According to HSE06 + SOC, ullmannite-type IrBiTe has an undoped thermopower S at 600 K with relaxation time inversely proportional to the DOS of 521 μV K⁻¹ and an undoped thermopower S at 900 K with relaxation time inversely proportional to the DOS of 329 μV K⁻¹.

At the r2SCAN + SOC level, chalcopyrite BeSnAs2 (space group I-42d) (remark: The undoped crystal's own electrons and holes change the coefficient by 10 μV/K or more up to 10¹⁸ per cm³ at 900 K, and the second set's often at heavier doping and lower temperature too. Those values hang on the gap, and on giving electrons and holes the same relaxation time. r2SCAN usually makes a gap too narrow. HSE06 gives these bands a gap of 1.22 eV) shows an undoped thermopower S at 600 K with relaxation time inversely proportional to the DOS of 170 μV K⁻¹ and an undoped thermopower S at 900 K with relaxation time inversely proportional to the DOS of 101 μV K⁻¹.

According to r2SCAN + SOC, Ga4CdAs4Se (space group R3m, no. 160) (remark: The undoped crystal's own electrons and holes change the coefficient by 10 μV/K or more up to 10¹⁸ per cm³ at 900 K, and the second set's often at heavier doping and lower temperature too. Those values hang on the gap, and on giving electrons and holes the same relaxation time. r2SCAN usually makes a gap too narrow. HSE06 gives these bands a gap of 1.04 eV) has an undoped thermopower S at 600 K with relaxation time inversely proportional to the DOS of -529 μV K⁻¹ and an undoped thermopower S at 900 K with relaxation time inversely proportional to the DOS of -343 μV K⁻¹.

At the HSE06 + SOC level, Ruddlesden-Popper Zr2Ba3S7 (space group I4/mmm, no. 139) shows an undoped thermopower S at 600 K with relaxation time inversely proportional to the DOS of -1040 μV K⁻¹ and an undoped thermopower S at 900 K with relaxation time inversely proportional to the DOS of -722 μV K⁻¹.

At the HSE06 + SOC level, GaSr3N3 (space group P63/m, no. 176) shows an undoped thermopower S at 900 K with relaxation time inversely proportional to the DOS of -756 μV K⁻¹.

According to HSE06, SmLiGe (space group P-62m, no. 189) has an undoped thermopower S at 300 K with relaxation time inversely proportional to the DOS of -67 μV K⁻¹, an undoped thermopower S at 600 K with relaxation time inversely proportional to the DOS of -52 μV K⁻¹ and an undoped thermopower S at 900 K with relaxation time inversely proportional to the DOS of -44 μV K⁻¹.

According to HSE06 + SOC, NbP (space group I41md, no. 109) has an undoped thermopower S at 300 K with relaxation time inversely proportional to the DOS of 18 μV K⁻¹, an undoped thermopower S at 600 K with relaxation time inversely proportional to the DOS of 16 μV K⁻¹ and an undoped thermopower S at 900 K with relaxation time inversely proportional to the DOS of 14 μV K⁻¹.

According to HSE06 + SOC, NaSi (space group C2/c, no. 15) has an undoped thermopower S at 900 K with relaxation time inversely proportional to the DOS of -494 μV K⁻¹.

According to r2SCAN + SOC, AlGaAg2Se4 (space group I-4, no. 82) has an undoped thermopower S at 900 K with relaxation time inversely proportional to the DOS of -704 μV K⁻¹.

At the HSE06 + SOC level, Sn2Zr3S8 (space group C2/m, no. 12) shows an undoped thermopower S at 600 K with relaxation time inversely proportional to the DOS of -117 μV K⁻¹ and an undoped thermopower S at 900 K with relaxation time inversely proportional to the DOS of 24 μV K⁻¹.

According to r2SCAN + SOC, Ag2S (space group Cmcm, no. 63) has an undoped thermopower S at 900 K with relaxation time inversely proportional to the DOS of -795 μV K⁻¹.

At the HSE06 + SOC level, ZnSrBaP2 (space group Cmc21, no. 36) shows an undoped thermopower S at 600 K with relaxation time inversely proportional to the DOS of -592 μV K⁻¹ and an undoped thermopower S at 900 K with relaxation time inversely proportional to the DOS of -510 μV K⁻¹.

At the HSE06 + SOC level, AuS (space group C2/m, no. 12) shows an undoped thermopower S at 600 K with relaxation time inversely proportional to the DOS of -394 μV K⁻¹ and an undoped thermopower S at 900 K with relaxation time inversely proportional to the DOS of -347 μV K⁻¹.

At the r2SCAN + SOC level, zinc-blende BAs shows an undoped thermopower S at 900 K with relaxation time inversely proportional to the DOS of 272 μV K⁻¹.

At the HSE06 + SOC level, YB2C2 (space group P4/mbm, no. 127) shows an undoped thermopower S at 300 K with relaxation time inversely proportional to the DOS of -2 μV K⁻¹, an undoped thermopower S at 600 K with relaxation time inversely proportional to the DOS of -2 μV K⁻¹ and an undoped thermopower S at 900 K with relaxation time inversely proportional to the DOS of 0 μV K⁻¹.

At the HSE06 + SOC level, SnInSbSe (space group R3m, no. 160) shows an undoped thermopower S at 300 K with relaxation time inversely proportional to the DOS of -92 μV K⁻¹, an undoped thermopower S at 600 K with relaxation time inversely proportional to the DOS of -70 μV K⁻¹ and an undoped thermopower S at 900 K with relaxation time inversely proportional to the DOS of -56 μV K⁻¹.